NpZnMg2O6 (space group R3) by r2SCAN+U -> electrons per atom (filled shells, Zn 3d) 9.9, band centre from the valence band top (filled shells, Zn 3d) -4.34 eV, electrons per atom (filled shells, Np 6d) 1.7, band centre from the valence band top (filled shells, Np 6d) -3.67 eV, electrons per atom (filled shells, Np 5f) 3.6, band centre from the valence band top (filled shells, Np 5f) -1.42 eV
Np2O2Br5 (space group C2/m) by r2SCAN+U -> states at the Fermi level per eV per atom of its element (Np 6d) 0.023, states at the Fermi level per eV per atom of its element (Np 5f) 0.40, states at the Fermi level per eV per atom of its element (O 2p) 0.066, states at the Fermi level per eV per atom of its element (Br 4p) 0.13
NbTaC (space group C2/m) by r2SCAN -> electrons per atom (filled shells, Ta 5d) 3.8, band centre from the Fermi level (filled shells, Ta 5d) -2.94 eV, electrons per atom (filled shells, Nb 4d) 4.0, band centre from the Fermi level (filled shells, Nb 4d) -2.84 eV, electrons per atom (filled shells, C 2p) 3.2, band centre from the Fermi level (filled shells, C 2p) -4.66 eV
CrCoGe (space group P63/mmc) by r2SCAN -> nearest neighbours (Co–Ge) 2.36 Å, nearest neighbours (Cr–Cr) 2.58 Å
MgPd2As (space group Cmcm) by r2SCAN -> mean Bader basin volume (Mg) 6.0 Å³, mean Bader basin volume (Pd) 20.8 Å³, mean Bader basin volume (As) 18.0 Å³
La6Ge2Te3S (space group C2/m) by r2SCAN+rVV10 -> nearest neighbours (La–Ge) 2.99 Å, nearest neighbours (La–S) 3.04 Å, nearest neighbours (La–Te) 3.27 Å
PdRh4Ca2Sb3 (space group P-4m2) by r2SCAN -> states at Fermi level with spin-orbit coupling 0.67 per eV per atom
NpSr2K2O6 (space group C2/m) by r2SCAN -> site moments (Np) 1.03 μB
Cu4Pd3Ti2 (space group C2/m) by r2SCAN -> interband ε2 (0.5 eV) 32, interband ε2 (0.75 eV) 32, interband ε2 (1 eV) 30, interband ε2 (1.25 eV) 27, interband ε2 (1.5 eV) 29, interband ε2 (2 eV) 25
MoNb2Si2 (space group P4/mbm) by r2SCAN -> nearest neighbours (Si–Si) 2.42 Å, nearest neighbours (Nb–Si) 2.57 Å, nearest neighbours (Mo–Si) 2.58 Å
RbO6 (space group C2/c) by r2SCAN -> formation energy -0.43 eV per atom
SnRu5Ta2B2 (space group P4/mbm) by r2SCAN -> interband ε2 (0.5 eV) 29, interband ε2 (0.75 eV) 9.0, interband ε2 (1 eV) 11, interband ε2 (1.25 eV) 14, interband ε2 (1.5 eV) 22, interband ε2 (2 eV) 25
CoNi2Li3O6 (space group C2/m) by r2SCAN+U -> formation energy -1.56 eV per atom
In4BiAgSe8 (space group R3m) by r2SCAN+rVV10 -> electrons per atom (filled shells, Ag 4d) 9.8, band centre from the Fermi level (filled shells, Ag 4d) -3.27 eV, electrons per atom (filled shells, Bi 6s) 2.0, band centre from the Fermi level (filled shells, Bi 6s) -9.87 eV, electrons per atom (filled shells, Bi 6p) 2.3, electrons per atom (filled shells, In 5s) 1.0
Pt2La3 (space group R-3) by r2SCAN -> mean Bader charge (La) 1.25 e, mean Bader charge (Pt) -1.87 e
OsSr2Na3O6 (space group C2/m) by r2SCAN -> electron mass (at 2° from a) 4.6 m_e, electron mass (along b) 16 m_e, electron mass (at 2° from the normal to the ab plane) 27 m_e
In4Sb3Se (space group I-42m) by r2SCAN+rVV10 -> volume 34.5 Å³ per atom
quaternary Heusler CoFeMnSi by r2SCAN -> interband ε2 (0.5 eV) 28, interband ε2 (0.75 eV) 14, interband ε2 (1 eV) 6.0, interband ε2 (1.25 eV) 24, interband ε2 (1.5 eV) 26, interband ε2 (2 eV) 23
Rh5Ga2Al (space group Pbam) by r2SCAN -> electrons per atom (filled shells, Al 3p) 2.0, band centre from the Fermi level (filled shells, Al 3p) -3.92 eV
Bi2Rb2S3F2 (space group C2/m) by r2SCAN+rVV10 -> mean Bader basin volume (Rb) 26.1 Å³, mean Bader basin volume (Bi) 21.3 Å³, mean Bader basin volume (S) 32.0 Å³, mean Bader basin volume (F) 15.9 Å³
Ga3OsSc4 (space group P4/mmm), 189Os Mössbauer spectrum by r2SCAN -> isomer shift against a source of ¹⁸⁹Ir (Os) -0.91 mm/s
Rb2CuPu3O12 (space group P-1) by HSE06 -> calculated least direct gap 2.48 eV
Pt2PdB2 (space group Cc) by r2SCAN -> plasma frequency 4.55 eV, rms Fermi velocity 8.50 ×10⁵ m/s, resistivity times mean free path 20.7 ×10⁻¹⁶ Ω m², lowest plasma frequency 4.53 eV, highest plasma frequency 4.57 eV, resistivity times mean free path along best axis 19.3 ×10⁻¹⁶ Ω m²
Co2PdTa4S12 (space group C2/m) by HSE06 -> calculated least direct gap 0.25 eV, calculated band gap with spin-orbit coupling 0.25 eV, calculated least direct gap with spin-orbit coupling 0.25 eV